DFT results

BEEF-vdW on rev-vdW-DF2 geometries run on Co(0001) (clean surface), ordered monolayer of the alkyne C6H10 (R-C≡CH → RCC* + ½ H2, R = butyl), molecular coverage 5.44 nm⁻², 2 per periodic cell (remark: not checked against measurements) finished: reaction energy per molecule (from the uncoated surface and the gas, negative if favourable) = -1.38 eV, work function of the uncoated surface = 5.14 eV
PBE0-D3(BJ) run on gas-phase reaction Pt(MeCp)Me3 + NH3 → PtMe3(NH2) + MeCpH finished: magnitude of the transition state's imaginary frequency = 167 cm-1, N-H distance in the transition state (breaking bond) = 1.756 Å, Pt-C distance in the transition state (breaking bond) = 3.186 Å, C-H distance in the transition state (forming bond) = 1.154 Å, Pt-N distance in the transition state (forming bond) = 2.079 Å
LAK on r²SCAN geometries run on amorphous In-Ga-Zn oxide (In:Ga:Zn = 1:1:2), In atom (neighbours O at 2.08, 2.11, 2.14, 2.15 and 2.23 Å; nearest metal Zn at 3.06 Å; 4.76 Å from the defect) at an O vacancy (charge +1; the missing O was bonded to 2 In, 1 Ga and 1 Zn; nearest metals Ga at 1.9 Å, In at 2.1 Å, Zn at 2.5 Å, In at 2.7 Å and Ga at 3.0 Å) (remark: a learned potential made the glass; this form is never the stable one in HSE06) finished: net s spin on the atom (in its PAW sphere) = 0.004 electrons, net p spin on the atom (in its PAW sphere) = 0.004 electrons, net d spin on the atom (in its PAW sphere) = 0.001 electrons
ωB97M-V//r²SCAN+rVV10 run on a-Al2O3 (7.2 OH/nm²), reaction Mo(CO)6 → Mo(CO)5* + CO at a full inhibitor layer of methanethiol (bound by MeSH + OH* → CH3S* + H2O; 4.5 per nm²), less one molecule per cell,, A = 1.11 nm² per cell (remark: not checked against measurements; one patch of a glass that a learned potential made; the slab has a lower form) finished: reaction energy (from the separated reactants to the separated products) = 0.43 eV
PBEsol run on scandium-doped wurtzite AlN (12.5% of cation sites), zero stress, one Al42Sc6N48 special quasirandom structure (SQS), single-domain finished: piezoelectric constant d33 = 10.2 pm/V, piezoelectric constant d31 = -4.0 pm/V, piezoelectric constant d15 = -3.1 pm/V, piezoelectric constant d33,f of a clamped film (along c) = 6.80 pm/V
r2SCAN run on amorphous InGaZnO4 generated with a cooling rate of 270 K/ps, O atom (bonded to 2 In and 2 Zn at 1.99 to 2.12 Å), quenched structure 6, no defects (remark: such values missed their lab check; a learned potential made the glass; the sign means little, as η is near 1) finished: quadrupole coupling C_Q of ¹⁷O = -2.62 MHz, field-gradient asymmetry η = 0.96
B2GP-PLYP-D3(BJ)//ωB97X-D3(BJ) run on gas-phase ion-pair formation e⁻ + SnMeBr → SnMe⁺ + Br⁻ + e⁻ (remark: not checked against measurements) finished: thermochemical threshold energy at 0 K = 6.96 eV
ωB97M-V//ωB97X-D3(BJ) run on gaseous SiHCl2Br, name: bromodichlorosilane finished: change in the cation's energy on relaxing from the neutral's geometry = -0.49 eV
r²SCAN + a Boltzmann size-effect model run on CsCl-type AgLi, monocrystalline with (110) top facet, current flow in the plane of that facet and normal to [001], zero surface specularity (remark: not checked against measurements; its bulk resistivity comes from a calculation that missed its lab check) finished: thin-film resistivity at 295 K (5 nm thick) = 16.9 μΩ cm, thin-film resistivity at 295 K (10 nm thick) = 13.1 μΩ cm, thin-film resistivity at 295 K (20 nm thick) = 10.6 μΩ cm
r²SCAN+rVV10 run on adsorbate-free Ir (111) facet, Cl atom (bonded to Ga, and to Ir of the surface; one of 2 alike) of intact adsorbed GaCl3, coverage 0.98 × 10¹⁴ cm⁻² (remark: at best metastable, as a reacted form is lower) finished: bond length Cl-Ga = 2.37 Å, bond length Cl-Ir (to the surface) = 2.43 Å, height above the adsorbate-free surface's top heavy atom = 2.5 Å
r2SCAN run on δ-TiN, diffusion of the Sn_Ti-V_Ti complex, path: the lowest for long-range travel (remark: a rival form or path lies close; not checked against measurements) finished: lowest principal value of the saddle's elastic dipole less the ground state's orientation average (positive if it expands the crystal) = 5.0 eV, middle principal value of the saddle's elastic dipole less the ground state's orientation average (positive if it expands the crystal) = 6.7 eV, highest principal value of the saddle's elastic dipole less the ground state's orientation average (positive if it expands the crystal) = 26.6 eV
transition-state theory on HSE06-D3(BJ)//r²SCAN+rVV10 (no better than guessing on published processes) run on adsorbate-free Ge(100) with dimers buckled in a p(2×2) pattern relative to a-SiO2 (OH coverage 4.1 nm⁻²), initial uptake of PCl3 with no inhibitor, p_precursor = 10 Pa (remark: r2SCAN+rVV10 missed its lab check on sticking probabilities; first steps on ideal surfaces, not a film's selectivity; one patch of a glass that a learned potential made; the limits are for a further step that takes 1 s or no time; the slab has a lower form; this approach missed its lab check on selectivity; uptake on bare Ge may be too low) finished: lower limit of log10 of the uptake rate on bare Ge over that on SiO2 (500 °C) = 8.7, lower limit of log10 of the uptake rate on bare Ge over that on SiO2 (600 °C) = 6.3, upper limit of log10 of the uptake rate on bare Ge over that on SiO2 (500 °C) = 9.7, upper limit of log10 of the uptake rate on bare Ge over that on SiO2 (600 °C) = 8.7
PBEsol run on zinc-blende GaSb [F-43m], P substitutional on Sb, neutral charge state finished: distance from P to Ga (the 4 nearest Ga) = 2.45 Å
transition-state theory on r²SCAN+rVV10 run on methylated amorphous SiO2 (a model of SiOCH), with 2.8 Si-CH3 and 1.4 OH per nm², SiH3Cl adsorbed, 1.45 nm² cell (remark: not checked against measurements; one patch of a glass that a learned potential made; the slab may have a lower form) finished: Arrhenius activation energy of molecular desorption (250 °C) = 0.31 eV, log10 of the prefactor of molecular desorption in s⁻¹ (250 °C) = 15.2, log10 of the rate constant of molecular desorption in s⁻¹ (150 °C) = 11.5, log10 of the rate constant of molecular desorption in s⁻¹ (250 °C) = 12.2, log10 of the rate constant of molecular desorption in s⁻¹ (350 °C) = 12.7, log10 of the rate constant of molecular desorption in s⁻¹ (450 °C) = 13.0
LDA run on ZrO2 in the polar orthorhombic Pca2_1 phase, (001) orientation, +2% biaxial strain, uniform P reversal, +P → tetragonal → -P (remark: the same calculation in r2SCAN+rVV10 missed its lab check; real films switch at far lower fields) finished: intrinsic coercive field from the path's steepest slope (forward) = 10.7 MV/cm, intrinsic coercive field from the path's steepest slope (backward) = 10.7 MV/cm
dielectric-dependent range-separated hybrid r²SCAN run on S-site Fe in free-standing 2H-WS2 single layer (remark: such values missed their lab check) finished: transition level above valence band (+1/0) = 1.17 eV, transition level below conduction band (+1/0) = 1.75 eV, transition level relative to the vacuum level (+1/0) = -5.26 eV, transition level above valence band (0/-1) = 2.33 eV, transition level below conduction band (0/-1) = 0.60 eV, transition level relative to the vacuum level (0/-1) = -4.10 eV
HSE06 on r²SCAN+rVV10 geometries run on MgO in the B1 (NaCl) phase, coherently strained (001) film, biaxial ε∥ = -2%, I4/mmm symmetry (remark: not checked against measurements) finished: theoretical band gap = 6.91 eV
HSE06 run on interstitial-type H defect near the boundary of non-crystalline Al2O3 on non-crystalline InGaZnO4, z = 0.1 Å into a-Al2O3 (z = 0 at interface 2), nearest bonded atoms 1 O at q = +1 and 1 Ga at q = -1 (remark: one site in one model; the H stays a proton, with its electrons on the stack's own atoms; its depth differs with its charge; this method missed its lab check) finished: effective correlation energy U (charge 0) = -2.47 eV
PBE0-D3(BJ) run on gaseous GaH2(nPr) finished: Ga-H distance (centre to ligand) = 1.560 Å, Ga-C distance (centre to ligand) = 1.964 Å, intrinsic atomic orbital charge on the central Ga = 0.59 e, Bader charge on the central Ga = 1.21 e
RPBE//rev-vdW-DF2 run on Mo(NH2)Cl2(ad) → Mo(NH)Cl2(ad) + H(ad) on β-Mo2N(001) (Mo/N-terminated) finished: activation barrier from the adsorbed reactant = 1.62 eV
transition-state theory on rev-vdW-DF2//r²SCAN+rVV10 run on bare (0001) face of ruthenium, reaction TaCl5 → TaCl4* + Cl* at a full inhibitor layer of aniline (bound by aniline → C6H6N* + ½ H2; 1.9 per nm²), 1.57 nm² slab cell, gas phase at 10 Pa (remark: not checked against measurements; a higher saddle may lie on the way; the inhibitors move aside, over an unknown barrier; the product can fall back, so it assumes a further step that takes 1 s; with estimated vibrations) finished: log10 of the net rate per site in s⁻¹, ignoring competing reactions (250 °C) = 2.4, log10 of the net rate per site in s⁻¹, ignoring competing reactions (400 °C) = 2.0, log10 of the net rate per site in s⁻¹, ignoring competing reactions (550 °C) = 0.7
HSE06 run on Y on Se's site in free-standing monolayer 1T-PtSe2 (remark: depends on the cell's size; the same atoms are lower as another defect; a hybrid suits the metal reservoir poorly; not checked against measurements) finished: formation energy when neutral (from hcp Y and solid Se) = -0.32 eV
ωB97M-V//ωB97X-D3(BJ) run on gaseous MoCpH⁺, cation of: (cyclopentadienyl)hydridomolybdenum finished: ground-state spin multiplicity = 4
r²SCAN+rVV10 run on Se-site S in free-standing GaSe single layer (remark: not checked against measurements) finished: formation energy when neutral (from α-S and solid Se) = -0.18 eV